crystal, symmetry, case, theory, remark, result
Al7BN8, Cm, "Ta on B's site, an ordered alloy, with the pure elements as reservoirs", rev-vdW-DF2 with HSE06 band edges, not converged with the cell's size; not checked against measurements, defect formation enthalpy with the Fermi energy at midgap 0.08 eV; favored charge state for the Fermi level at the gap center 2 e
the reaction Nb(N(CH3)2)* → Nb* + N(CH3)2* on Si-terminated NbSi2(10-12), -, -, optB88-vdW//rev-vdW-DF2, this method puts whole depositions too far uphill; the surface itself rearranges, energy of reaction with all species adsorbed separately 0.20 eV
the reaction cyclo[CH(SiI2)CHCHCHCH]* → (Cp)* + SiI2* on Si-terminated MnP-type RhSi(011) (axes b < a < c), -, -, rev-vdW-DF2, -, "Si-C bond length in the transition state (breaking bond) 2.28 angstrom; modulus of the imaginary harmonic frequency of the transition structure on a rigid slab 180 cm^-1; Q_ads^TS (Bader, net) -0.79 e; ZPE difference between transition state and initial state -0.06 eV"
twin boundary on (314̄4) in hcp Hf, -, -, r2SCAN, not checked against measurements; may depend on the cell's size, "reversible work of separation into plain, relaxed crystal faces 3.17 J/m^2"